Relaxed structures from a DFT study of a Ge vacancy near the interface of GeO2 on Ge(001)

They can include metastable forms and reference structures, such as a clean host or a free molecule. Learned potentials proposed many of the starting structures, and made any amorphous part.

A periodic cell (Ge123H6O63, charge -3, net moment 1 μB), relaxed in HSE06:
192
Lattice="11.3532 0 0 0 11.3532 0 0.4811 -0.3806 28.5721" pbc="T T T"
H 4.321 9.327 0.111
O 5.01 4.834 0.157
O 5.796 0.571 0.575
O 8.57 8.231 0.822
O 3.166 2.826 0.864
H 11.141 5.42 1.032
Ge 7.204 1.361 1.357
Ge 2.037 7.435 1.355
Ge 9.757 9.465 1.364
Ge 1.978 1.659 1.502
Ge 4.281 4.026 1.565
Ge 10.186 4.367 1.6
Ge 3.863 9.181 1.55
Ge 7.458 7.122 1.724
Ge 0.18 8.383 2.712
Ge 8.599 11.184 2.694
Ge 0.183 2.746 2.818
Ge 2.95 5.627 2.815
Ge 3.046 11.183 2.778
Ge 5.918 2.788 2.881
Ge 5.732 8.362 2.923
Ge 8.739 5.598 3.097
Ge 10.059 1.26 4.138
Ge 4.492 1.258 4.216
Ge 1.515 9.868 4.201
Ge 7.196 9.857 4.233
Ge 1.54 4.203 4.264
Ge 4.413 6.898 4.349
Ge 10.221 7.047 4.346
Ge 7.258 4.156 4.388
Ge 3.033 2.741 5.591
Ge 2.95 8.403 5.635
Ge 11.447 11.242 5.639
Ge 8.763 2.728 5.682
Ge 8.633 8.408 5.658
Ge 5.869 11.264 5.718
Ge 0.143 5.533 5.784
Ge 5.88 5.588 5.815
Ge 1.552 1.345 6.987
Ge 4.419 9.798 7.044
Ge 7.284 1.354 7.103
Ge 4.441 4.101 7.114
Ge 1.561 7.004 7.12
Ge 10.067 9.807 7.087
Ge 9.882 4.324 7.237
Ge 7.51 6.823 7.242
Ge 2.975 -0.094 8.422
Ge 11.473 2.788 8.423
Ge 5.907 8.35 8.436
Ge 8.674 -0.1 8.502
Ge 3.008 5.563 8.491
Ge 5.957 2.826 8.575
Ge 11.384 8.303 8.552
Ge 7.593 4.528 9.545
Ge 9.716 6.659 9.575
Ge 4.42 1.335 9.811
Ge 1.551 9.799 9.796
Ge 10.115 1.343 9.886
Ge 1.55 4.149 9.896
Ge 4.47 6.974 9.89
Ge 7.241 9.813 9.905
Ge 8.651 2.879 11.139
Ge 0.189 -0.135 11.249
Ge 5.928 5.486 11.198
Ge 11.398 5.619 11.173
Ge 8.7 8.316 11.211
Ge 3.005 8.432 11.234
Ge 5.767 -0.103 11.26
Ge 3.02 2.723 11.282
Ge 7.216 1.431 12.502
Ge 1.546 6.986 12.568
Ge 10.101 9.786 12.622
Ge 1.619 1.252 12.681
Ge 4.445 4.178 12.68
Ge 10.106 4.153 12.676
Ge 7.208 6.978 12.662
Ge 4.374 9.833 12.734
Ge 8.622 -0.022 13.822
Ge 11.562 2.687 14.038
Ge 2.952 5.605 14.024
Ge 5.851 2.725 14.093
Ge 8.665 5.6 14.082
Ge 5.774 8.368 14.111
Ge 11.572 8.382 14.071
Ge 2.984 -0.121 14.239
Ge 10.056 1.25 15.327
Ge 7.309 9.876 15.26
Ge 1.62 4.121 15.444
Ge 7.263 4.17 15.514
Ge 10.157 6.958 15.493
Ge 4.515 1.272 15.602
Ge 4.257 7.016 15.574
Ge 1.543 9.761 15.681
Ge 9.163 8.943 16.51
Ge 8.952 2.895 16.744
Ge 10.882 10.764 16.676
Ge 11.336 5.272 16.827
Ge 5.632 5.448 16.828
Ge 6.021 -0.216 16.857
Ge 3.332 3.042 16.867
Ge 2.937 8.383 17.239
O 10.111 4.087 17.312
O 4.493 4.245 17.494
H 6.888 0.616 17.804
O 8.423 8.806 18.14
H 0.582 5.677 18.158
O 6.396 6.386 18.152
O 10.828 0.131 18.327
O 8.477 2.164 18.308
Ge 4.696 9.711 18.329
O 2.544 2.463 18.362
O 2.109 7.435 18.59
O 3.967 11.048 19.25
O 10.682 7.488 19.361
O 6.743 3.881 19.555
Ge 9.196 8.393 19.632
O 5.511 8.719 19.575
Ge 6.363 7.206 19.686
O 1.104 9.719 19.719
Ge 8.252 3.008 19.796
Ge 0.967 7.985 19.792
Ge 11.077 10.776 19.88
Ge 2.621 2.944 20.022
O 9.623 3.998 20.204
O 3.846 4.153 20.29
O 7.954 7.465 20.409
O 1.124 3.713 20.453
O 9.706 9.845 20.476
Ge 5.508 4.408 20.685
Ge 3.989 0.209 20.891
O 5.646 6.13 20.887
O 11.518 0.689 20.962
O 2.905 1.558 21.042
O 8.033 1.908 21.136
O 5.604 0.694 21.343
Ge 10.969 3.868 21.295
O 1.24 7.557 21.467
O 3.531 10.23 21.91
Ge 6.574 1.921 22.094
O 10.935 5.379 22.116
O 5.883 3.526 22.151
Ge 11.281 1.072 22.64
O 10.7 2.707 22.561
O 5.698 8.4 22.603
Ge 0.441 6.713 22.778
Ge 4.445 9.496 23.19
O 10.136 -0.046 23.271
O 10.454 7.523 23.61
O 1.337 1.007 23.667
O 6.971 1.546 23.733
O 3.397 2.898 23.663
O 7.713 6.413 23.714
Ge 6.128 7.168 23.793
O 1.733 6.265 23.866
O 4.682 6.146 23.976
H 3.907 3.606 24.068
O 3.258 8.623 24.122
O 5.068 10.816 24.142
Ge 2.1 2.254 24.623
Ge 9.246 6.711 24.617
Ge 3.196 6.938 24.57
O 7.952 10.397 24.597
Ge 6.583 0.122 24.652
Ge 9.557 -0.281 24.908
O 0.947 3.518 24.918
O 10.042 5.243 25.127
O 6.055 8.212 25.197
O 10.46 9.781 25.619
H 9.541 0.994 25.727
O 2.795 1.538 26.047
Ge 11.225 4.31 26.027
O 8.734 7.626 26.022
O 6.437 0.672 26.297
O 3.09 6.685 26.286
O 1.667 10.264 26.469
Ge 7.103 7.996 26.564
O 10.362 3.027 26.842
O 0.527 7.757 26.892
Ge 11.542 9.457 26.927
Ge 2.664 0.172 27.114
O 0.862 5.131 27.207
O 6.423 6.596 27.318
O 4.212 10.769 27.404
Ge 1.764 6.637 27.475
O 6.917 9.465 27.48
Ge 5.944 10.939 27.568
O 8.118 4.355 27.718
Ge 9.354 3.232 28.285
O 1.817 0.65 28.549
Ge 6.952 5.412 28.512
O 10.84 9.891 28.458
O 8.597 1.663 28.56

A periodic cell (Ge123H6O63, charge -4), relaxed in HSE06:
192
Lattice="11.3532 0 0 0 11.3532 0 0.4811 -0.3806 28.5721" pbc="T T T"
H 4.302 9.332 0.109
O 5.013 4.831 0.159
O 5.793 0.584 0.579
O 8.563 8.232 0.819
O 3.174 2.828 0.87
H 11.129 5.424 1.03
Ge 7.205 1.373 1.369
Ge 2.028 7.439 1.377
Ge 9.75 9.462 1.377
Ge 1.979 1.666 1.513
Ge 4.284 4.032 1.578
Ge 10.184 4.371 1.615
Ge 3.856 9.185 1.555
Ge 7.455 7.128 1.74
Ge 0.162 8.373 2.737
Ge 8.598 11.191 2.699
Ge 0.184 2.748 2.83
Ge 2.949 5.627 2.828
Ge 3.04 11.186 2.786
Ge 5.926 2.803 2.901
Ge 5.724 8.369 2.929
Ge 8.734 5.601 3.112
Ge 4.492 1.266 4.221
Ge 10.049 1.27 4.15
Ge 1.506 9.867 4.207
Ge 7.2 9.858 4.238
Ge 1.532 4.212 4.28
Ge 7.264 4.168 4.425
Ge 4.412 6.896 4.358
Ge 10.203 7.039 4.387
Ge 3.032 2.741 5.593
Ge 2.944 8.406 5.634
Ge 11.443 11.244 5.641
Ge 8.793 2.752 5.714
Ge 8.587 8.391 5.682
Ge 5.864 11.268 5.715
Ge 0.117 5.501 5.815
Ge 5.893 5.626 5.841
Ge 1.565 1.333 6.994
Ge 4.401 9.813 7.046
Ge 7.291 1.357 7.094
Ge 4.444 4.112 7.105
Ge 1.555 6.994 7.11
Ge 10.052 9.802 7.077
Ge 9.872 4.327 7.349
Ge 7.512 6.821 7.341
Ge 2.973 -0.096 8.409
Ge 0.146 2.766 8.388
Ge 5.877 8.374 8.389
Ge 8.672 -0.101 8.503
Ge 3.006 5.563 8.492
Ge 11.377 8.297 8.536
Ge 5.96 2.829 8.56
Ge 7.609 4.537 9.518
Ge 9.709 6.629 9.544
Ge 4.424 1.334 9.804
Ge 1.547 9.793 9.788
Ge 10.133 1.34 9.872
Ge 1.553 4.13 9.888
Ge 4.47 6.99 9.875
Ge 7.222 9.808 9.887
Ge 8.663 2.88 11.112
Ge 11.539 -0.144 11.239
Ge 5.929 5.488 11.169
Ge 11.4 5.609 11.152
Ge 8.688 8.302 11.176
Ge 3.001 8.427 11.223
Ge 5.772 -0.102 11.251
Ge 3.027 2.722 11.274
Ge 7.225 1.435 12.484
Ge 1.544 6.977 12.554
Ge 7.203 6.974 12.645
Ge 10.092 9.773 12.599
Ge 1.621 1.248 12.67
Ge 10.112 4.146 12.662
Ge 4.452 4.183 12.664
Ge 4.373 9.832 12.722
Ge 8.624 -0.026 13.804
Ge 11.563 2.683 14.028
Ge 2.955 5.602 14.012
Ge 5.858 2.727 14.076
Ge 8.664 5.595 14.061
Ge 5.775 8.365 14.099
Ge 11.566 8.374 14.055
Ge 2.985 -0.125 14.227
Ge 7.312 9.872 15.247
Ge 10.06 1.24 15.315
Ge 1.625 4.117 15.433
Ge 7.269 4.166 15.503
Ge 10.154 6.949 15.479
Ge 4.519 1.271 15.587
Ge 4.261 7.011 15.565
Ge 1.543 9.753 15.666
Ge 9.164 8.935 16.499
Ge 8.96 2.889 16.733
Ge 10.884 10.754 16.665
Ge 6.023 -0.217 16.844
Ge 11.338 5.267 16.812
Ge 5.637 5.442 16.817
Ge 3.338 3.041 16.856
Ge 2.936 8.375 17.229
O 10.121 4.077 17.314
O 4.498 4.242 17.495
H 6.886 0.61 17.8
H 0.582 5.682 18.143
O 6.406 6.374 18.149
O 8.424 8.801 18.133
O 10.831 0.125 18.32
O 8.486 2.159 18.305
Ge 4.697 9.706 18.312
O 2.55 2.46 18.357
O 2.115 7.441 18.602
O 3.969 11.039 19.246
O 10.684 7.491 19.371
O 6.743 3.87 19.552
Ge 9.195 8.395 19.626
O 5.511 8.714 19.566
Ge 6.366 7.203 19.675
O 1.103 9.724 19.739
Ge 8.256 3.001 19.789
Ge 0.97 7.989 19.797
Ge 11.071 10.778 19.876
Ge 2.623 2.938 20.015
O 9.619 3.999 20.207
O 3.845 4.147 20.296
O 7.954 7.466 20.407
O 1.125 3.705 20.453
O 9.699 9.849 20.471
Ge 5.51 4.405 20.679
Ge 3.991 0.203 20.884
O 5.649 6.127 20.879
O 11.504 0.697 20.958
O 2.905 1.551 21.036
O 8.036 1.904 21.133
O 5.604 0.693 21.338
Ge 10.97 3.868 21.292
O 1.243 7.561 21.474
O 3.535 10.227 21.909
Ge 6.576 1.919 22.089
O 5.887 3.525 22.147
O 10.941 5.38 22.111
Ge 11.278 1.076 22.639
O 10.698 2.712 22.561
O 5.702 8.399 22.608
Ge 0.443 6.713 22.781
Ge 4.447 9.494 23.192
O 10.137 -0.04 23.277
O 10.456 7.522 23.612
O 1.34 1.012 23.657
O 6.969 1.546 23.73
O 3.388 2.911 23.66
O 7.716 6.415 23.718
Ge 6.131 7.17 23.802
O 1.739 6.262 23.864
O 4.685 6.147 23.98
H 3.904 3.611 24.071
O 3.261 8.622 24.123
O 5.071 10.817 24.139
Ge 2.096 2.257 24.623
Ge 9.248 6.713 24.624
Ge 3.198 6.937 24.577
O 7.955 10.401 24.594
Ge 6.584 0.123 24.656
Ge 9.558 -0.276 24.915
O 0.935 3.513 24.92
O 10.043 5.243 25.125
O 6.06 8.215 25.204
O 10.461 9.788 25.625
H 9.536 1 25.732
O 2.8 1.538 26.039
Ge 11.221 4.31 26.036
O 8.735 7.632 26.024
O 6.439 0.675 26.297
O 3.093 6.679 26.29
O 1.664 10.277 26.469
Ge 7.104 7.998 26.577
O 10.356 3.03 26.848
O 0.539 7.759 26.863
Ge 11.547 9.456 26.933
Ge 2.665 0.18 27.12
O 0.864 5.135 27.203
O 6.427 6.596 27.323
O 4.216 10.775 27.389
Ge 1.766 6.642 27.487
O 6.923 9.476 27.479
Ge 5.945 10.947 27.577
O 8.122 4.366 27.72
Ge 9.351 3.239 28.3
O 1.82 0.666 28.549
Ge 6.954 5.414 28.528
O 10.85 9.879 28.465
O 8.585 1.672 28.558

A periodic cell (Ge123H6O63, charge +2), relaxed in HSE06:
192
Lattice="11.3532 0 0 0 11.3532 0 0.4811 -0.3806 28.5721" pbc="T T T"
O 8.188 1.997 0.019
H 4.363 9.282 0.084
O 4.96 4.915 0.195
O 5.816 0.538 0.581
O 8.586 8.251 0.837
O 3.167 2.83 0.878
H 11.177 5.426 1.036
Ge 7.212 1.33 1.327
Ge 2.044 7.401 1.288
Ge 9.781 9.481 1.329
Ge 1.972 1.648 1.446
Ge 10.186 4.369 1.521
Ge 3.862 9.152 1.504
Ge 4.274 4.033 1.554
Ge 7.466 7.109 1.652
Ge 0.214 8.385 2.655
Ge 3.056 11.17 2.715
Ge 8.605 11.169 2.703
Ge 0.168 2.75 2.755
Ge 5.927 2.775 2.836
Ge 2.938 5.635 2.81
Ge 5.745 8.341 2.868
Ge 8.751 5.594 3.032
Ge 4.496 1.248 4.149
Ge 10.081 1.269 4.101
Ge 1.526 9.874 4.144
Ge 1.524 4.176 4.215
Ge 7.179 9.824 4.205
Ge 7.264 4.164 4.316
Ge 4.431 6.914 4.314
Ge 10.227 7.052 4.264
Ge 3.026 2.725 5.537
Ge 8.721 2.725 5.632
Ge 2.969 8.424 5.586
Ge 8.678 8.395 5.626
Ge 0.113 11.252 5.59
Ge 0.159 5.583 5.725
Ge 5.855 11.247 5.671
Ge 5.886 5.556 5.766
Ge 1.558 1.342 6.942
Ge 7.306 1.303 7.045
Ge 4.399 4.12 7.048
Ge 4.417 9.806 7.007
Ge 10.055 9.853 7.033
Ge 10.016 4.221 7.109
Ge 1.619 6.99 7.064
Ge 7.433 6.881 7.167
Ge 2.974 -0.09 8.404
Ge 5.831 2.689 8.415
Ge 0.15 2.768 8.448
Ge 0.162 8.431 8.4
Ge 5.896 8.367 8.445
Ge 8.679 -0.102 8.498
Ge 3.019 5.564 8.483
Ge 1.597 9.839 9.847
Ge 4.377 1.302 9.859
Ge 10.149 1.303 9.868
Ge 1.59 4.135 9.878
Ge 7.169 4.054 9.937
Ge 4.447 7.002 9.868
Ge 7.218 9.848 9.883
Ge 10.163 7.112 9.953
Ge 0.206 -0.124 11.28
Ge 5.762 -0.108 11.281
Ge 3.009 2.723 11.308
Ge 8.785 2.793 11.252
Ge 11.489 5.529 11.273
Ge 5.842 5.592 11.305
Ge 3.027 8.445 11.257
Ge 8.599 8.417 11.316
Ge 7.164 1.431 12.551
Ge 1.574 7.045 12.622
Ge 1.627 1.26 12.726
Ge 4.407 4.148 12.739
Ge 10.149 9.816 12.683
Ge 10.107 4.182 12.78
Ge 7.232 6.972 12.756
Ge 4.374 9.848 12.776
Ge 8.62 -0.008 13.861
Ge 5.84 2.74 14.148
Ge 11.576 2.693 14.092
Ge 2.945 5.618 14.077
Ge 11.585 8.398 14.132
Ge 8.681 5.619 14.186
Ge 5.77 8.379 14.154
Ge 2.987 -0.107 14.28
Ge 7.302 9.888 15.295
Ge 10.055 1.264 15.361
Ge 1.626 4.127 15.496
Ge 7.247 4.179 15.561
Ge 4.253 7.04 15.615
Ge 10.188 6.984 15.571
Ge 4.516 1.271 15.653
Ge 1.555 9.792 15.73
Ge 9.171 8.977 16.552
Ge 10.89 10.791 16.719
Ge 8.922 2.887 16.779
Ge 6.023 -0.216 16.902
Ge 3.331 3.039 16.919
Ge 11.348 5.272 16.901
Ge 5.628 5.471 16.872
O 10.063 4.126 17.248
Ge 2.943 8.413 17.288
O 4.498 4.251 17.48
H 6.921 0.645 17.788
O 6.366 6.455 18.142
O 8.411 8.842 18.145
H 0.585 5.604 18.249
O 10.822 0.162 18.338
O 8.445 2.166 18.315
O 2.526 2.471 18.375
Ge 4.702 9.735 18.399
O 2.073 7.425 18.534
O 10.671 7.502 19.28
O 3.979 11.09 19.257
O 6.782 3.937 19.561
Ge 9.197 8.4 19.64
O 5.518 8.734 19.605
O 1.102 9.715 19.624
Ge 6.358 7.212 19.726
Ge 8.264 3.023 19.824
Ge 0.946 7.986 19.772
Ge 11.095 10.782 19.895
Ge 2.628 2.957 20.054
O 9.685 3.961 20.142
O 3.889 4.136 20.238
O 7.963 7.457 20.4
O 1.149 3.761 20.451
O 9.727 9.842 20.474
Ge 5.528 4.406 20.707
Ge 3.996 0.234 20.921
O 5.631 6.134 20.896
O 11.549 0.684 20.967
O 2.89 1.563 21.054
O 8.045 1.919 21.147
O 5.615 0.72 21.329
Ge 10.987 3.872 21.297
O 1.211 7.572 21.439
O 3.538 10.229 21.892
Ge 6.59 1.923 22.115
O 10.908 5.397 22.088
O 5.901 3.531 22.167
Ge 11.281 1.066 22.648
O 10.722 2.71 22.556
O 5.687 8.394 22.582
Ge 0.419 6.722 22.762
Ge 4.444 9.496 23.183
O 10.124 -0.053 23.253
O 3.415 2.874 23.64
O 10.441 7.532 23.6
O 1.328 0.989 23.683
O 6.994 1.536 23.744
O 7.699 6.409 23.703
Ge 6.114 7.163 23.773
O 1.71 6.278 23.853
H 3.931 3.577 24.044
O 4.667 6.143 23.97
O 3.248 8.632 24.111
O 5.066 10.817 24.137
Ge 3.184 6.945 24.536
Ge 6.585 0.11 24.647
Ge 2.117 2.243 24.603
Ge 9.232 6.71 24.593
O 7.95 10.378 24.626
Ge 9.558 -0.287 24.893
O 0.983 3.526 24.91
O 10.035 5.246 25.121
O 6.037 8.22 25.174
O 10.471 9.777 25.616
H 9.554 0.985 25.715
O 2.81 1.519 26.033
Ge 11.226 4.303 25.981
O 8.729 7.613 26.017
O 6.423 0.662 26.298
O 3.056 6.711 26.268
Ge 7.098 8.005 26.519
O 1.701 10.199 26.506
O 10.36 3.015 26.805
Ge 11.534 9.465 26.927
O 0.461 7.755 27.031
Ge 2.668 0.157 27.085
O 0.833 5.111 27.213
O 6.408 6.6 27.284
Ge 1.732 6.611 27.419
O 6.886 9.433 27.503
O 4.2 10.783 27.506
Ge 5.941 10.923 27.552
O 8.049 4.27 27.721
Ge 9.349 3.203 28.222
Ge 6.935 5.415 28.445
O 1.798 0.664 28.517
O 10.829 9.946 28.463
